r2SCAN ΔSCF on r2SCAN+rVV10 geometries run on a-HfO2 with F coverage of 6.7 nm⁻², C atom (bonded to 3 H and N; one of 2 alike) of intact adsorbed HNMe2, coverage 0.84 × 10¹⁴ cm⁻² (remark: its lab check passed, but had no case like this; one small patch, and a learned potential made the glass; the surface is metastable, as it has a lower form; a bond of the surface opens) finished: BE(C 1s) relative to E_vac of the surface prior to adsorption (single-line experimental calibration) = 291.52 eV
HSE06 ΔSCF on r2SCAN+rVV10 geometries run on bare zinc-blende ZnS(110), C atom (bonded to 3 H and N; one of 2 alike) of intact adsorbed SiMe3(NMe2), coverage 0.82 × 10¹⁴ cm⁻² (remark: its lab check passed, but had no case like this) finished: BE(C 1s) relative to E_vac of the surface prior to adsorption (single-line experimental calibration) = 290.96 eV
r2SCAN ΔSCF on r2SCAN+rVV10 geometries run on clean (10-10) surface of GaN, C atom (bonded to 3 H and In; C-In 2.17 Å) of intact adsorbed InMe3, coverage 1.01 × 10¹⁴ cm⁻² (remark: its lab check passed, but had no case like this; at best metastable, as a reacted form is lower) finished: BE(C 1s) relative to E_vac of the surface prior to adsorption (single-line experimental calibration) = 288.25 eV
PBEsol ΔSCF on r2SCAN+rVV10 geometries run on clean (110) surface of InP, C atom (in CH3O; bonded to 3 H and O) of the adsorbed product of the step MeOH → OMe* + H* (MeOH dissociates at a bond to H), coverage 0.68 × 10¹⁴ cm⁻² (remark: its lab check passed, but had no case like this; the product may have lower forms) finished: BE(C 1s) relative to E_vac of the surface prior to adsorption (single-line experimental calibration) = 289.95 eV
r2SCAN ΔSCF on r2SCAN+rVV10 geometries run on bare Si(100), with buckled dimers (p(2×2)), C atom (bonded to 3 H and C; one of 9 alike) of intact adsorbed Ta(NtBu)(NEt2)3, coverage 0.42 per nm² (remark: its lab check passed, but had no case like this; at best metastable, as a reacted form is lower) finished: BE(C 1s) relative to E_vac of the surface prior to adsorption (single-line experimental calibration) = 290.29 eV
RPBE ΔSCF on r2SCAN+rVV10 geometries run on O/TiN(111) (1 ML in bulk-continuation N sites, 1/3 of the O present as OH), C atom (in C11H24HfN3, which has no bond to the surface; bonded to H, 2 C and Hf; one of 5 alike) of reacted HfCp(NMe2)3 (turned into C11H24HfN3 (with H from the slab, with no bond to the surface)), coverage 0.62 × 10¹⁴ cm⁻² (remark: its lab check passed, but had no case like this; an idealized termination; other products may be lower; the hole is probably overscreened in this small cell; a charge-transfer final state, so the main line may lie higher) finished: C 1s binding energy (referenced to the Fermi level, calibrated to one measured line) = 285.78 eV
r2SCAN ΔSCF on r2SCAN+rVV10 geometries run on La2O3(0001) (hexagonal phase, clean surface), C atom (bonded to 3 H and C) of intact adsorbed EtSH, coverage 0.83 × 10¹⁴ cm⁻² (remark: its lab check passed, but had no case like this; at best metastable, as a reacted form is lower; a little less sure, as it converged slowly) finished: BE(C 1s) relative to E_vac of the surface prior to adsorption (single-line experimental calibration) = 290.07 eV
PBEsol ΔSCF on r2SCAN+rVV10 geometries run on pristine cobalt (0001) substrate, C atom (in C2H5; bonded to 3 H and C) of the adsorbed product of the step ZnEt* → Zn* + Et* (earlier: ZnEt2 dissociates at its bond to Et), coverage 1.19 × 10¹⁴ cm⁻² (remark: its lab check passed, but had no case like this; the product may have lower forms) finished: C 1s binding energy (referenced to the Fermi level, calibrated to one measured line) = 284.58 eV
PBEsol ΔSCF on r2SCAN+rVV10 geometries run on Ru(0001), with a full layer of H in fcc hollows, C atom (in a molecule with no bond to the surface; bonded to 2 C and S) of intact adsorbed PhSH, coverage 0.99 per nm² (remark: its lab check passed, but had no case like this; a charge-transfer final state, so the main line may lie higher) finished: C 1s binding energy (referenced to the Fermi level, calibrated to one measured line) = 285.13 eV
PBEsol ΔSCF on r2SCAN+rVV10 geometries run on amorphous Si2N2O with 1.7 NH2, 3.4 OH and 3.4 NH per nm², C atom (bonded to H, O and C, and to N of the surface) of intact adsorbed MeCHO, coverage 0.85 per nm² (remark: its lab check passed, but had no case like this; one small patch, and a learned potential made the glass; the surface is metastable, as it has a lower form; at best metastable, as a reacted form is lower) finished: BE(C 1s) relative to E_vac of the surface prior to adsorption (single-line experimental calibration) = 292.63 eV
PBEsol ΔSCF on r2SCAN+rVV10 geometries run on amorphous Al2O3 with a surface OH density of 7.2 nm⁻², C atom (in C2H5Zn; bonded to 2 H, C and Zn) of the adsorbed product of the step O-H* + ZnEt2 → O-ZnEt* + C2H6, coverage 0.90 × 10¹⁴ cm⁻² (remark: its lab check passed, but had no case like this; one small patch, and a learned potential made the glass; the surface is metastable, as it has a lower form; the product may have lower forms) finished: BE(C 1s) relative to E_vac of the surface prior to adsorption (single-line experimental calibration) = 289.48 eV
r2SCAN ΔSCF on r2SCAN+rVV10 geometries run on silylated SiO2 (α-cristobalite, (101) face) with 2.4 –OSi(CH₃)₃ and 2.4 residual OH per nm², C atom (in a molecule with no bond to the surface; bonded to 3 H and C) of intact adsorbed BuPO3H2, coverage 0.61 × 10¹⁴ cm⁻² (remark: its lab check passed, but had no case like this; one of several forms of this termination) finished: BE(C 1s) relative to E_vac of the surface prior to adsorption (single-line experimental calibration) = 290.07 eV
PBEsol ΔSCF on r2SCAN+rVV10 geometries run on β-Ga2O3 (010) surface without adsorbates, C atom (bonded to 3 H and C; one of 2 alike) of intact adsorbed iPrOH, coverage 0.73 × 10¹⁴ cm⁻² (remark: its lab check passed, but had no case like this; the surface is metastable, as it has a lower form) finished: BE(C 1s) relative to E_vac of the surface prior to adsorption (single-line experimental calibration) = 290.71 eV
HSE06 ΔSCF on r2SCAN+rVV10 geometries run on pristine monoclinic ZrO2(001), C atom (in C5H7O2; bonded to O and 2 C; one of 2 alike) of reacted acetylacetone (enol) (split into C5H7O2 (on Zr) and H (on O)), coverage 0.93 × 10¹⁴ cm⁻² (remark: its lab check passed, but had no case like this; the surface is metastable, as it has a lower form; other products may be lower; less sure, as electrons probably drifted into a level that the hole pulls down) finished: BE(C 1s) relative to E_vac of the surface prior to adsorption (single-line experimental calibration) = 293.20 eV
r2SCAN ΔSCF on r2SCAN+rVV10 geometries run on β-Si3N4 (0001) surface without adsorbates, C atom (bonded to 3 H and C; C-C 1.54 Å; one of 3 alike) of intact adsorbed W(NtBu)2(NMe2)2, coverage 0.67 × 10¹⁴ cm⁻² (remark: its lab check passed, but had no case like this; the surface is metastable, as it has a lower form; partly dissociated, with a bond stretched by over 18%) finished: BE(C 1s) relative to E_vac of the surface prior to adsorption (single-line experimental calibration) = 290.98 eV
PBEsol ΔSCF on r2SCAN+rVV10 geometries run on AlN(0001) slab with three F adatoms per four first-layer Al atoms, C atom (bonded to 3 H and Al, and to Al of the surface; one of 2 alike) of intact adsorbed AlMe3, coverage 1.00 × 10¹⁴ cm⁻² (remark: its lab check passed, but had no case like this; the slab has an unscreened polarization field; the slab's own field lowers the top's lines by roughly 0.55 eV against the substrate's; a bond of the surface opens) finished: BE(C 1s) relative to E_vac of the surface prior to adsorption (single-line experimental calibration) = 290.15 eV
PBEsol ΔSCF on r2SCAN+rVV10 geometries run on Pt(111), with a quarter layer of O in fcc hollows (2×2), C atom (in C8H10O2Ru; bonded to 2 H, C and Ru; one of 2 alike) of the adsorbed product of the step Ru(dmbd)(CO)3 → Ru(dmbd)(CO)2* + CO* (dmbd = 2,3-dimethylbutadiene), coverage 0.94 per nm² (remark: its lab check passed, but had no case like this; the program warned about the relaxation's electronic state; the product may have lower forms) finished: C 1s binding energy (referenced to the Fermi level, calibrated to one measured line) = 283.87 eV
r2SCAN ΔSCF on r2SCAN+rVV10 geometries run on clean (10-10) surface of wurtzite ZnO, C atom (bonded to 3 H and C) of intact adsorbed EtOH, coverage 0.75 × 10¹⁴ cm⁻² finished: BE(C 1s) relative to E_vac of the surface prior to adsorption (single-line experimental calibration) = 290.24 eV
r2SCAN ΔSCF on r2SCAN+rVV10 geometries run on clean (110) surface of InAs, C atom (in C2H6Al; bonded to 3 H and Al; C-Al 1.95 Å) of the adsorbed product of the step AlMe3 → AlMe2* + Me*, coverage 0.64 × 10¹⁴ cm⁻² (remark: its lab check passed, but had no case like this; the product may have lower forms) finished: BE(C 1s) relative to E_vac of the surface prior to adsorption (single-line experimental calibration) = 288.17 eV
r2SCAN ΔSCF on r2SCAN+rVV10 geometries run on clean (010)-oriented NiSi surface (Pnma convention, b shorter than a and c), C atom (in C2H6N; bonded to 3 H and N; one of 2 alike) of reacted Sn(NMe2)4 (split into C6H18N3Sn (on Ni and Si) and C2H6N (on Si)), coverage 0.44 × 10¹⁴ cm⁻² (remark: its lab check passed, but had no case like this; the thin slab distorts; the surface is metastable, as it has a lower form; other products may be lower) finished: C 1s binding energy (referenced to the Fermi level, calibrated to one measured line) = 285.34 eV
r2SCAN ΔSCF on r2SCAN+rVV10 geometries run on bare Rh(111), C atom (in C2H6Al; bonded to 3 H and Al) of the adsorbed product of the step AlMe3 → AlMe2* + Me*, coverage 1.01 per nm² (remark: its lab check passed, but had no case like this; the product may have lower forms) finished: C 1s binding energy (referenced to the Fermi level, calibrated to one measured line) = 283.44 eV
PBEsol ΔSCF on r2SCAN+rVV10 geometries run on pristine tantalum (110) substrate, C atom (in C6H18N3Ti; bonded to 3 H and N; C-N 1.44 Å) of the adsorbed product of the step Ti(NMe2)4 → Ti(NMe2)3* + NMe2*, coverage 0.81 × 10¹⁴ cm⁻² (remark: its lab check passed, but had no case like this; the product may have lower forms; the hole is probably overscreened in this small cell) finished: C 1s binding energy (referenced to the Fermi level, calibrated to one measured line) = 285.57 eV
RPBE ΔSCF on r2SCAN+rVV10 geometries run on pristine molybdenum (110) substrate, C atom (bonded to 3 H and C; one of 3 alike) of intact adsorbed tBuOH, coverage 0.89 × 10¹⁴ cm⁻² (remark: its lab check passed, but had no case like this) finished: C 1s binding energy (referenced to the Fermi level, calibrated to one measured line) = 284.93 eV
PBEsol ΔSCF on r2SCAN+rVV10 geometries run on pristine iridium (111) substrate, C atom (in C6H18N3Ti; bonded to 3 H and N; one of 6 alike) of the adsorbed product of the step Ti(NMe2)4 → Ti(NMe2)3* + NMe2*, coverage 0.98 × 10¹⁴ cm⁻² (remark: its lab check passed, but had no case like this; the product may have lower forms) finished: C 1s binding energy (referenced to the Fermi level, calibrated to one measured line) = 285.22 eV
r2SCAN ΔSCF on r2SCAN+rVV10 geometries run on hydroxylated anatase TiO2(001), with 4.7 terminal OH per nm², C atom (in C6H16N, which has no bond to the surface; bonded to 2 H, N and C; one of 3 alike) of reacted NEt3 (turned into C6H16N (with H from the slab, with no bond to the surface)), coverage 0.78 per nm² (remark: the real surface's full reconstruction is left out; other products may be lower) finished: BE(C 1s) relative to E_vac of the surface prior to adsorption (single-line experimental calibration) = 292.28 eV
r2SCAN ΔSCF on r2SCAN+rVV10 geometries run on bare Al(111), C atom (in C8H13Pt; bonded to 3 H and C) of the adsorbed product of the step Pt(MeCp)Me3 → Pt(MeCp)Me2* + Me*, coverage 0.91 per nm² (remark: its lab check passed, but had no case like this; the product may have lower forms; the hole is probably overscreened in this small cell; a charge-transfer final state, so the main line may lie higher) finished: C 1s binding energy (referenced to the Fermi level, calibrated to one measured line) = 285.60 eV
RPBE ΔSCF on r2SCAN+rVV10 geometries run on pristine tungsten (110) substrate, C atom (bonded to 3 C, and to W of the surface) of intact adsorbed benzaldehyde, coverage 0.88 × 10¹⁴ cm⁻² (remark: its lab check passed, but had no case like this) finished: C 1s binding energy (referenced to the Fermi level, calibrated to one measured line) = 284.54 eV
PBEsol ΔSCF on r2SCAN+rVV10 geometries run on bare, unpassivated (001) surface of the C54 polymorph of TiSi2, C atom (bonded to 3 H and O) of intact adsorbed SiMe3(OMe), coverage 0.64 × 10¹⁴ cm⁻² (remark: its lab check passed, but had no case like this; the thin slab distorts; the surface is metastable, as it has a lower form; at best metastable, as a reacted form is lower; a bond of the surface opens) finished: C 1s binding energy (referenced to the Fermi level, calibrated to one measured line) = 286.91 eV
PBEsol ΔSCF on r2SCAN+rVV10 geometries run on clean hexagonal 4H-SiC(11-20), C atom (in C2H6ClSi; bonded to 3 H and Si; one of 2 alike) of reacted SiMe3Cl (split into C2H6ClSi (on C and Si) and CH3 (on Si)), coverage 0.93 × 10¹⁴ cm⁻² (remark: its lab check passed, but had no case like this; other products may be lower) finished: BE(C 1s) relative to E_vac of the surface prior to adsorption (single-line experimental calibration) = 289.97 eV, binding energy offset of the carbon 1s photoemission peak from the substrate's own peak = 1.87 eV
RPBE ΔSCF on r2SCAN+rVV10 geometries run on clean, distorted cubic TaN(100) surface, C atom (bonded to 3 H and N; one of 6 alike) of intact adsorbed SiH(NMe2)3, coverage 0.65 × 10¹⁴ cm⁻² (remark: its lab check passed, but had no case like this; the thin slab distorts; the surface is metastable, as it has a lower form; the slab is probably too thin, so it may be 0.4 eV off; the hole is probably overscreened in this small cell; a charge-transfer final state, so the main line may lie higher) finished: C 1s binding energy (referenced to the Fermi level, calibrated to one measured line) = 286.99 eV